Computed values

Crystal, Space group, System, Functional, Result
monoclinic ordered CoGe0.5Si0.5, No. 4, -0.5% biaxial strain in the (001) plane, DFT (PBEsol), longest Si–neighbour distance in the first coordination sphere 2.813 Å; strain perpendicular to the (001) plane 0.473 %
Ti4GeSi7, C2, +3% uniaxial strain along [001], r2SCAN meta-GGA, longest Si–neighbour distance in the first coordination sphere 3.263 Å; mean lateral strain ε_lat -0.362 %
GeSiO4, Cmmm, at 4 GPa, DFT (PBE), longest Si–neighbour distance in the first coordination sphere 1.805 Å; volume strain εV -1.653 %
orthorhombic TiSi, No. 65, +1.6% uniaxial strain along [001], DFT (PBEsol), longest Si–neighbour distance in the first coordination sphere 2.812 Å; mean lateral strain ε_lat -0.574 %
orthorhombic PtSi, Pnma, -, DFT (PBE), longest Si–neighbour distance in the first coordination sphere 2.896 Å
SiGe, Ama2, +2% uniaxial strain along [010], DFT (PBEsol), longest Si–neighbour distance in the first coordination sphere 2.434 Å; mean lateral strain ε_lat -0.540 %
monoclinic GeSi2, No. 8, at 2 GPa, DFT (PBE), longest Si–neighbour distance in the first coordination sphere 2.418 Å; volume strain εV -2.355 %
orthorhombic RuCoNi2Si8, No. 65, +1.5% biaxial strain in the (001) plane, DFT (PBE), longest Si–neighbour distance in the first coordination sphere 3.027 Å; strain perpendicular to the (001) plane -1.569 %